Formula; Space group; Case; Functional; Remark; Result
hexagonal EuYIn intermetallic; P63/mmc, #194; -; DFT-r2SCAN; -; mean atomic volume 30.1 Å³/atom
Na7Sr8Mn8PdH48; P1; -; DFT-HSE06; the magnetic order is undecided; "maximum on-site magnetic moment 2.53 μ_B; magnetisation μ0M 0.07 T; ferromagnetic stabilization energy relative to the lowest competing magnetic order -2 meV per magnetic atom"
trigonal Ta2Be3 intermetallic; P-3m1, #164; (01-11) facet; DFT-r2SCAN; -; surface energy γ 2.70 J/m2
orthorhombic thorium hafnium nitride ThHf2N4; Pnma, #62; (001) facet; DFT-r2SCAN; -; surface energy γ 1.43 J/m2
Gd2ZrO5; Pnma; -; DFT-r2SCAN; -; "shear modulus G 62 GPa; Young's modulus E 159 GPa"
tetragonal silver magnesium tin selenide Ag2MgSnSe4; I-4, #82; -; an optimally tuned hybrid (PBE-based); -; "tuned percentage of short-range HF exchange 32.7 %; spread Ω of the Wannier function used in the optimal tuning 2.43 Å²"
VCuAl2; P4/mmm; (101) surface; r2SCAN+rVV10; -; surface energy γ 1.78 J/m2
monoclinic thallium niobium oxide TlNbO4; P2/c, #13; -; G₀W₀@r2SCAN (with r2SCAN's spin-orbit coupling added); -; "smallest direct bandgap in single-shot GW (G₀W₀) with spin–orbit effects 3.69 eV; theoretical offset of the smallest direct gap above the band gap in G0W0 with SOC 0.15 eV"
tetragonal lanthanum platinum silicide LaPt2Si2; P4/nmm, #129; (111) facet; r2SCAN+rVV10; -; surface energy γ 1.60 J/m2
monoclinic LaAsO3; P21/m, #11; -; r2SCAN+rVV10, averaged at 300 K; -; ⟨mh*⟩ 1.27 m₀
rhombohedral AgZr2(PO4)3; R-3c, #167; -; r2SCAN+rVV10; -; "shear modulus G 44 GPa; Young's modulus E 118 GPa"
triclinic ordered SrMg0.75Cd0.25CoP2O8; P1, #1; -; r2SCAN+U; -; "ρ 4.11 g/cm3; energy relative to competing phases 6 meV/atom"